HfCl<sub>3</sub>⁻ + F dissociation channel of electron attachment to an isolated HfFCl<sub>3</sub> molecule; r²SCAN-D4//ωB97X-D3(BJ) (remark: not checked against measurements); thermodynamic threshold energy at 0 K 5.76 eV